DFT results

- alpha-Al2O3, pair made of zinc substituting for aluminum and chlorine substituting for oxygen (Zn_Al–Cl_O), charge +1, spin 1/2, about C1 symmetry, nucleus: O with 4 Al at 1.88 to 2.05 Å, 2.39 Å from the atom with the most spin: DFT-HSE06 net p spin on the atom (in its PAW sphere) 0.159 electrons
- Al-site Si near the a-Al2O3/a-InGa3Zn2O8 interface, a-InGa3Zn2O8 side, 0.3 Å from interface 1, site with 5 O nearest neighbors: DFT-r2SCAN (remark: one site in one model; shallow levels aren't counted) stable charge across the gap of amorphous InGa3Zn2O8 1 e
- ZrB2 (P6/mmm), F migration by the interstitial mechanism, in the fastest direction, within the (001) plane: r²SCAN+rVV10 + harmonic transition-state theory on rescaled r²SCAN geometries and vibrations (remark: not checked against measurements; most of the impurity would be trapped at vacancies, so a measured diffusivity would be lower) log10 of the diffusivity in m²/s (100 °C) -24.3, log10 of the diffusivity in m²/s (400 °C) -16.3, log10 of the diffusivity in m²/s (800 °C) -12.6, activation energy of diffusion (Arrhenius slope at 400 °C) 1.34 eV, log10 of the diffusion prefactor D0 in m²/s (400 °C) -6.3
- bare rutile TiO2(110), ordered monolayer of the sulfonic acid C6H6O3S (R-SO3H → RSO3* + H*, R = phenyl, H* on a surface anion), 1-molecule cell, 2.61 molecules/nm²: optB88-vdW on rev-vdW-DF2 geometries (remark: not checked against measurements; sensitive to the slab's thickness) reaction energy per molecule (from the uncoated surface and the gas, negative if favourable) -2.73 eV